Simulation summary

dissociation of adsorbed SiI₂OC(CH₃)(CHC(CH₃)(O)) into adsorbed acetylacetonate (acac) and adsorbed SiI₂ on the Co/Si-terminated (110) surface of CoSi₂ (acac: acetylacetonate) was studied in rev-vdW-DF2, where its O-Si distance in the transition state (breaking bond) equals 2.73 Å, its magnitude of the transition state's imaginary frequency (rigid slab) equals 11 cm-1, its net Bader charge on the adsorbate in the transition state equals -2.05 e and its zero-point correction to the forward barrier equals -0.02 eV.